DFT results

PBEsol at r2SCAN's lattice gives a complex of a zirconium substitutional on hafnium and an oxygen self-interstitial in HfO₂ (hafnium oxide) (Pca2₁) (C1-symmetric defect at the 3-fold O site, q = 0) an oxygen–oxygen bond distance in the defect centre of 1.448 Å.